DFT results

Nb<sub>2</sub>NiO<sub>6</sub> in Cmmm, orthorhombic | DFT (r2SCAN) (remark: not the ground state) | m<sub>e</sub>*: 0.87 m₀
AuO<sub>6</sub>ScSr<sub>2</sub> in Fm-3m, cubic | SCAN (remark: doubtful) | m<sub>e</sub>*: 0.52 m₀
CaZrTeO6 in P312 | hybrid DFT (HSE06) | m<sub>e</sub>*: 0.55 m₀
MgSr<sub>4</sub>Te<sub>5</sub> in I4/mmm, tetragonal | AM05 | m<sub>e</sub>*: 0.23 m₀
GaO<sub>6</sub>Y<sub>3</sub> in R3, rhombohedral | DFT (r2SCAN) | m<sub>e</sub>*: 0.47 m₀
ClH<sub>3</sub>Pb in Cmc2<sub>1</sub>, orthorhombic | TASK | m<sub>e</sub>*: 0.64 m₀
MgSe<sub>2</sub>Zn in I-42d, tetragonal | MS1 | m<sub>e</sub>*: 0.18 m₀
C16H22N2O4S in P1, at 2 GPa | r2SCAN+D3(BJ) | m<sub>e</sub>*: 0.94 m₀
As<sub>3</sub>Ca<sub>3</sub>Mg<sub>6</sub>PSb<sub>2</sub> in P31m, trigonal | DFT-PBEsol | m<sub>e</sub>*: 0.35 m₀
Pb<sub>5</sub>Se<sub>6</sub>Zn in C2/m, monoclinic, ε = +3% along [001], all other strain components zero | vdW-DF2 (remark: doubtful) | m<sub>e</sub>*: 0.20 m₀
In<sub>4</sub>O<sub>8</sub>Si in C2/m, monoclinic, pressure: 12 GPa | mBJ | m<sub>e</sub>*: 0.33 m₀
Ca<sub>2</sub>O<sub>10</sub>Sb<sub>2</sub>U in C2/m, monoclinic | DFT (r2SCAN) (remark: doubtful) | m<sub>e</sub>*: 9.01 m₀